interstitial H in the near-interface region of the HfO2/GaN(0001) system, 1.2 Å into the GaN from interface 1, the Ga face, (0001), of GaN against HfO2, bonded to 1 N at charge +1, bonded to 1 Ga + 1 Hf at charge -1 by TASK (remark: one site in one model; includes a wider rearrangement of the stack; the H stays a proton, with its electrons on the stack's own atoms; its depth differs with its charge; the same calculation in HSE06 missed its lab check) -> U_eff = E(q+1) + E(q−1) − 2E(q) at q = 0 -2.06 eV
V_O near the GeO2/Ge(001) interface, 0.4 Å from interface 1 in a-GeO2, coordinated by 2 Ge by HSE06 (remark: one site in one model; not converged with the cell's size; this method missed its lab check) -> U_eff = E(q+1) + E(q−1) − 2E(q) at q = +1 -0.25 eV
amorphous indium gallium zinc oxide (In:Ga:Zn = 1:3:6 in atomic ratio) with interstitial oxygen, where at net charge 0 the defect is a peroxide dumbbell, its two O ends bound to Zn at 1.96/1.98 Å and 2.01/2.07 Å respectively by r2SCAN (remark: a learned potential made the glass; not checked against measurements, and a related check on crystals missed; a single hole may be bound too weakly; one site in one model; includes a lasting rearrangement of the glass) -> effective U parameter (correlation energy) 0.19 eV
self-trapped holes (a peroxide at charge +2) in amorphous Ga-Zn oxide (Ga:Zn = 1:2), on atoms within a few Å of an O site at the VBM, initial O–Zn bond lengths 1.94, 1.95, 1.99 and 2.04 Å by HSE06 (relaxed in HSE06) (remark: a learned potential made the glass; not checked against measurements, and a related check on crystals missed; one site in one model) -> effective U parameter (correlation energy) -0.04 eV
near-interface V_O, SiO2 on the polar faces of Al0.25Ga0.75N, within amorphous SiO2, 3.6 Å from interface 1 (Al0.25Ga0.75N (0001), metal face, against SiO2), 2 Si neighbours at the site by HISS (remark: one site in one model; the same calculation in HSE06 missed its lab check) -> U_eff = E(q+1) + E(q−1) − 2E(q) at q = +1 0.87 eV
near-interface O_C in SiO2/4H-SiC (polar faces), SiO2/4H-SiC(000-1) (C face) interface 2, site in the 4H-SiC 3.6 Å from the interface, 4 Si neighbours by r2SCAN (remark: one site in one model; the same calculation in HSE06 missed its lab check) -> U_eff = E(q+1) + E(q−1) − 2E(q) at q = +1 -0.21 eV
interstitial oxygen near the interface between amorphous HfO2 and the underlying amorphous InGa3Zn2O8, d = 0.1 Å into a-HfO2 (interface 2), coordination 1 In + 2 O for charge +2 and 2 Ga + 1 In + 1 Zn for charge -2 by HSE06 (remark: one site in one model; the defect moves or rebonds away from this site; this method missed its lab check) -> U_eff = E(q+1) + E(q−1) − 2E(q) at q = -1 -1.29 eV
one N atom replacing one O atom in amorphous In-Ga oxide (In:Ga atomic ratio 1:5), in place of an O atom that had two Ga neighbors at 1.86 and 1.89 Å and one In neighbor at 2.08 Å by HSE06 (remark: a learned potential made the glass; not checked against measurements, and a related check on crystals missed; a single hole may be bound too weakly; one site in one model; includes a lasting rearrangement of the glass) -> effective U parameter (correlation energy) 1.13 eV